{"formula": "slab model of the monoclinic ZrO2 (010) surface (P21/c, free-standing, 6 cation layers)", "case": "each surface carrying 4 added H2O per 27 Å²", "xc": "PBEsol on r²SCAN+rVV10 geometries", "remark": "not checked against measurements; some molecules are loosely bound and turn easily; sensitive to the arrangement of H", "vacuum-level difference ΔE_vac between the two sides (absolute value) [eV]": 0.02}
{"formula": "T-phase (P42/nmc) Hf0.5Zr0.5O2 (101) film with 5 layers of metal ions and vacuum on both sides", "case": "orientation given in the axes of a 3.6 × 3.6 × 5.2 Å cell, Hf planes alternating with Zr planes, 4 HF per surface, in-plane cell area 45 Å²", "xc": "r²SCAN+rVV10", "remark": "not checked against measurements; it may have no barrier to the lower form; sensitive to the arrangement of H; only metastable", "vacuum-level difference ΔE_vac between the two sides (absolute value) [eV]": 0.03, "ionization energy shift with respect to the bare film (referenced to the bulk band edge, average of both faces) [eV]": -0.34}
{"formula": "a free-standing (001) film of 2 cation layers cut from monoclinic (P21/c) HfO2", "case": "with 2 H2O taken up on each face per 26 Å² cell", "xc": "r²SCAN on r²SCAN+rVV10 geometries", "remark": "not checked against measurements; sensitive to the arrangement of H", "vacuum-level difference ΔE_vac between the two sides (absolute value) [eV]": 0.00}
{"formula": "unsupported (100) thin film of brookite-phase TiO2 with 6 cation layers", "case": "Miller indices referred to a 9.2 × 5.4 × 5.1 Å cell, 3 H2O adsorbed per 28 Å² surface cell on each side", "xc": "r²SCAN+rVV10", "remark": "not checked against measurements; some molecules are loosely bound and turn easily; sensitive to the arrangement of H", "vacuum-level difference ΔE_vac between the two sides (absolute value) [eV]": 0.02, "ionization energy shift with respect to the bare film (referenced to the bulk band edge, average of both faces) [eV]": -1.16}